optB88-vdW//rev-vdW-DF2 predicts that the cleavage of adsorbed SiClF2 into adsorbed SiF2 and one Cl adatom on the Si-terminated (021) face of TiSi2 in the C49 structure (lattice constants ordered a < c < b) (remark: the same calculation in rev-vdW-DF2 missed its lab check; no saddle was found on the path) has a barrier along the proposed path, relative to the adsorbed reactant of 0.38 eV.

RPBE//rev-vdW-DF2 gives MoO(OH)* → MoO* + OH* on Mo(111) (remark: no saddle was found on the path) a barrier along the proposed path, relative to the adsorbed reactant of 0.42 eV.

r2SCAN+rVV10//rev-vdW-DF2 predicts that the decomposition of chemisorbed or physisorbed Ti(NH)I2 to surface-bound Ti(NH)I and I on N/Ti-terminated TiN(100) (remark: the same calculation in rev-vdW-DF2 missed its lab check; no saddle was found on the path) has a barrier along the proposed path, relative to the adsorbed reactant of 0.73 eV.

rev-vdW-DF2 predicts that the reaction Zn(C2H5)F* → Zn(C2H5)* + F* on Ir(111) (remark: this method missed its lab check; no saddle was found on the path; the top lies below the separated reactants or products) has a barrier along the proposed path, relative to the adsorbed reactant of 0.12 eV and an E_max of the proposed path vs. gas-phase reactant of -1.21 eV.

r2SCAN+rVV10//rev-vdW-DF2 predicts that the reaction Al(acac)(CH3)2* → Al(acac)(CH3)* + CH3* on Al-terminated RuAl(100) (acac: acetylacetonate) (remark: the same calculation in rev-vdW-DF2 missed its lab check; no saddle, as the path falls straight to the products) has a barrier along the proposed path, relative to the adsorbed reactant of 0.34 eV and an E_max of the proposed path vs. gas-phase reactant of -2.31 eV.

optB88-vdW//rev-vdW-DF2 gives the reaction Al(iPr-amd)(CH3)* → Al(iPr-amd)* + CH3* on Al/Co-terminated CoAl(110) (iPr-amd: N,N'-diisopropylacetamidinate) (remark: the same calculation in rev-vdW-DF2 missed its lab check; no saddle, as the path falls straight to the products) a barrier along the proposed path, relative to the adsorbed reactant of 0.19 eV.

r2SCAN+rVV10//rev-vdW-DF2 gives the decomposition of chemisorbed or physisorbed IrH(PF3)4 to surface-bound Ir(PF3)4 and H on Al/Ir-terminated IrAl(110) (remark: the same calculation in rev-vdW-DF2 missed its lab check; no saddle, as the path falls straight to the products; further bonds break past the saddle) a barrier along the proposed path, relative to the adsorbed reactant of 0.34 eV and an E_max of the proposed path vs. gas-phase reactant of -0.37 eV.

RPBE//rev-vdW-DF2 predicts that CHOH* dissociation to COH* + H* at the (0001) surface of cobalt (remark: no saddle was found on the path) has a barrier along the proposed path, relative to the adsorbed reactant of 0.16 eV.

optB88-vdW//rev-vdW-DF2 predicts that the reaction Al(CH3CH(CH2)CH3)2* → Al(CH3CH(CH2)CH3)* + CH3CH(CH2)CH3* on Al-terminated Al3Ti(110) (remark: the same calculation in rev-vdW-DF2 missed its lab check; no saddle was found on the path) has a barrier along the proposed path, relative to the adsorbed reactant of 0.04 eV.

optB88-vdW//rev-vdW-DF2 gives the reaction Co(Me-amd)* → Co* + Me-amd* on Si-terminated CoSi2(111) (Me-amd: N,N'-dimethylacetamidinate) (remark: the same calculation in rev-vdW-DF2 missed its lab check; no saddle was found on the path) a barrier along the proposed path, relative to the adsorbed reactant of 1.00 eV.

optB88-vdW//rev-vdW-DF2 predicts that the surface reaction H2(ad) → 2 H(ad) on Ru(0001) with coadsorbed C2H5 (5.9 nm⁻²) (in-plane cell area 1.02 nm²) (remark: the same calculation in rev-vdW-DF2 missed its lab check on clean surfaces' barriers; a stray imaginary mode, so a lower structure may lie near; an adsorbed state may be short-lived; getting through the layer probably has a higher barrier; no saddle, as the path falls straight to the products) has a barrier along the proposed path, relative to the adsorbed reactant of 0.05 eV.

rev-vdW-DF2 predicts that the reaction cyclo[CH(SiI)CHCHCHCH]* → (Cp)* + SiI* on Si-terminated IrSi(011) (axes b < a < c) (remark: this method missed its lab check; no saddle, as the path falls straight to the products; further bonds break past the saddle; the top lies below the separated reactants or products) has a barrier along the proposed path, relative to the adsorbed reactant of 0.42 eV.

rev-vdW-DF2 gives the reaction SiBr* → Br* + Si* on Si-terminated NbSi2(10-12) (remark: this method missed its lab check; no saddle, as the path falls straight to the products) a barrier along the proposed path, relative to the adsorbed reactant of 0.52 eV.

r2SCAN+rVV10//rev-vdW-DF2 predicts that SiIN(C(CH3)(NCH(CH3)2))(CH(CH3)2)* decomposition to SiI* and iPr-amd* on CoSi(100) with Co/Si termination (iPr-amd: N,N'-diisopropylacetamidinate) (remark: the same calculation in rev-vdW-DF2 missed its lab check; no saddle, as the path falls straight to the products; the slab's lower magnetic state isn't used) has a barrier along the proposed path, relative to the adsorbed reactant of 0.18 eV.

RPBE//rev-vdW-DF2 gives Ti(CH3)Cl2* ⟶ Ti(CH3)Cl* + Cl* at the Al-terminated (110) facet of γ-phase TiAl (remark: may include the slab's own magnetism; no saddle was found on the path) a barrier along the proposed path, relative to the adsorbed reactant of 0.33 eV.

optB88-vdW//rev-vdW-DF2 predicts that scission of SiH2CH2CHCH2* into SiHCH2CHCH2* and H* on Si-terminated MnP-type RhSi(011) (cell axes ordered b < a < c) (remark: the same calculation in rev-vdW-DF2 missed its lab check; no saddle was found on the path) has a barrier along the proposed path, relative to the adsorbed reactant of 0.45 eV.